Simulation summary

We ran r2SCAN+rVV10 on GaMe3 adsorbed on bare θ-TaN(0001), ending in Ta (molecularly adsorbed at 1.12 per nm²) (remark: the surface is metastable, as it has a lower form; at best metastable, as a reacted form is lower in r2SCAN+rVV10) and found that its sum of the net atomic Bader charges over the adsorbate is -0.86 e and its work function shift upon adsorption is -0.86 eV.
When wurtzite GaN with 16.7% In on the cation sublattice (film orientation (0001), +1% biaxial strain, Ga40In8N48 simulation cell, one quasi-random structure) is calculated with r2SCAN (remark: the same calculation in r2SCAN+rVV10 missed its lab check), the high-frequency dielectric constant perpendicular to the c axis is 5.82 and the ε∞ (E ∥ c) is 5.92.
When an In atom (bonded to 6 O at 2.10 to 2.34 Å) in amorphous In-Ga-Zn-O (In:Ga:Zn = 2:1:1) (no defects, quench #2) is calculated with r2SCAN (remark: such values missed their lab check, which had only other elements; a learned potential made the glass), the ¹¹⁵In NMR quadrupolar coupling parameter C_Q is -103 MHz and the electric field gradient asymmetry parameter is 0.44.
We ran HSE06 on the complex formed by the O vacancy and substitutional Mg on the Al site (VO–MgAl) in sapphire (Al2O3) (ground-state configuration in each charge state) (remark: not checked against measurements) and found that its transition level ε(+/0) measured from the VBM is 3.90 eV, its linear pressure coefficient of ε(+1/0) − E_VBM is -13 meV/GPa and its rate of change with pressure of E_C − E_T for the (+1/0) level is 65 meV/GPa.
We ran r2SCAN+rVV10 on a surface Si atom (bonded to 3 Co and 2 Si, and to O of the adsorbate; level with the adsorbate-free surface's top heavy atom) beside reacted SOCl2 (split into OS (on Co and Si) and 2 × Cl (on Co and Si)) on CoSi2(111) (bare, Si-Co-Si termination) (coverage 0.91 × 10¹⁴ cm⁻²) (remark: other products may be lower) and found that its minimum bond distance r_min(Si–Co) is 2.25 Å, its longest Si–Co bond length is 2.30 Å, its d_min(Si–Si) is 2.52 Å, its maximum Si–Si bond length is 2.59 Å and its r(Si_surf–O_ads) is 1.72 Å.
We ran LAK + Boltzmann transport with a constant relaxation time on the Li-Pd-Sn compound LiPd2Sn [#225] (r2SCAN lattice parameters and atomic positions) (remark: the same calculation in r2SCAN missed its lab check on Hall coefficients for a constant mean free path; the lattice has imaginary phonons at 295 K in one or more functionals) and found that its ordinary R_H (295 K, B → 0) is 0.261 ×10⁻¹⁰ m³/C.
When the reaction CH3C(O)OOH + GeH2F(GeH3) → CH3COOH + GeHF(OH)(GeH3) in aqueous solution (in pure water, 1 M undissociated molecules, continuum solvation only) is calculated with DLPNO-CCSD(T)/CBS//B3LYP-D4 plus ωB97M-V/SMD solvation (remark: checked against only a few measurements), the Δ_rG(25 °C) is -386.6 kJ mol⁻¹.
We ran r2SCAN-D4/SMD//B3LYP-D4 on the cleavage of the Ge–H bond in the SiGe cluster model Ge(SiH3)3–H by HF in aqueous solution (microsolvated by 3 additional H2O, c(etchant) = 1 mol/L, direct path without an adduct) (remark: this method missed its lab check; ωB97M-V's barriers for Ge and SiGe are far above those from measured etch rates) and found that its free energy of activation ΔG_act (25 °C, max. rise from reactants or any prior minimum) is 134.9 kJ mol⁻¹ and its log10 of the pseudo-first-order Eyring rate constant per bond in s⁻¹ at 25 °C and 1 mol/L etchant is -10.8.
We ran HSE06 ΔSCF on r2SCAN+rVV10 geometries on an F atom (bonded to Cl; accepting an H bond from N; one of 3 alike) of intact adsorbed ClF3 on amorphous Si3N4 slab terminated by NH2 (4.3 nm⁻²) and NH (4.3 nm⁻²) (coverage 0.86 × 10¹⁴ cm⁻²) (remark: its lab check passed, but had no case like this; one small patch, and a learned potential made the glass; the surface is metastable, as it has a lower form; at best metastable, as a reacted form is lower; less sure, as electrons probably drifted into a level that the hole pulls down) and found that its F 1s binding energy (referenced to the vacuum level of the adsorbate-free surface, calibrated to one measured line) is 688.24 eV.
We ran r2SCAN+rVV10 on monoclinic (P21/c) ZrO2 with Ge on 12.5% of the cation sites, with the dopants filling adjacent cation planes in turn, normal to the polar phase's a axis (stress-free, Zr28Ge4O64 cell) and found that its mean Born charge of germanium is 4.42 e, its mean Born charge of zirconium is 5.29 e and its mean Born charge of oxygen is -2.59 e.
When the tetragonal (P42/nmc) phase of Hf0.5Zr0.5O2 doped with La on 6.25% of cation sites, with 1.56% of the O sites vacant for charge compensation (zero external stress, random alloy modelled by one Hf15Zr15La2O63 SQS) is calculated with r2SCAN (remark: not checked against measurements; the tetragonal cell is distorted, and is tetragonal only on average), the shortest edge length of the pseudo-cubic unit cell is 5.120 Å, the intermediate pseudocubic lattice parameter is 5.129 Å and the largest pseudocubic lattice parameter is 5.230 Å.
When a parallel bilayer of WS2 on MoS2 in AbA CaC stacking (sites lettered from the bottom, anions in capitals, strained to a common lattice) is calculated with optB86b-vdW (remark: not checked against measurements), the computed electronic band gap is 1.27 eV.
When Co on the Si site at the coincidence interface between B20 CoSi(001) and O-terminated α-quartz SiO2(0001) (minimum-energy site, 1 antisite/1.54 nm², supercell matching 8:7 surface cells, rotation θ = 0°, ε(SiO2) = 2.9%, 1.8%) is calculated with r2SCAN (remark: an idealized interface, with no sites tried inside the SiO2; the partner has distorted; the host has moments that may be an artifact; the interface was relaxed in a higher electronic state), the Co antisite to nearest O separation is 2.09 Å, the Co antisite to nearest Si separation is 2.38 Å, the nearest-neighbour Co-Co distance of the antisite atom is 2.42 Å, the AIM charge of the Co antisite is 0.36 e, the Hirshfeld-partitioned magnetic moment of the antisite Co is 1.94 Bohr magnetons and the Voronoi volume at the Co antisite site is 14.2 Å³.
We ran DD-r2SCAN on C on N's site next to O on N's site in wurtzite AlN [P63mc] (in its lowest form at each charge) (remark: not checked against measurements) and found that its relaxation volume of the defect with charge 0 is 3.0 Å³, its strain derivative of the formation energy in charge state 0 under tensile biaxial strain in the (001) plane is -79 meV/%, its dE_f/dε for uniaxial stress ∥ [100] (ε > 0 in tension, q = 0, min. over orientations) is -31 meV/% and its strain derivative of the defect formation energy for uniaxial stress along [100] (tensile strain positive), charge state 0, maximum over defect orientations is -22 meV/%.
When an interstitial W atom (W(i)) in cubic Y2O3 [#206] is calculated with r2SCAN with HSE06 band edges (remark: a lower state may be missing; an unsure finite-size correction; a charge may not be stable; such peaks were too low in GaN), the E_em (radiative h⁺ capture, initial charge +2) is 2.27 eV.
We ran r2SCAN+rVV10 on the reaction MoO2Br2 → MoO2Br* + Br* at a full inhibitor layer of bis(dimethylamino)dimethylsilane (bound by SiMe2(NMe2)2 → SiC4H12N* + C2H6N*; 1.1 per nm²), less one molecule per cell, on pristine (100) surface of TiN (slab cell with a surface area of 1.78 nm²) (remark: not checked against measurements; its electronic state is in doubt) and found that its TS energy relative to separated reactants is -4.39 eV, its transition-state energy relative to the adsorbed state is 0.73 eV, its change in transition-state energy due to the inhibitor (inhibited − uninhibited, most favorable site on each) is -0.19 eV and its ΔE, separated reactants → adsorbed products is -4.54 eV.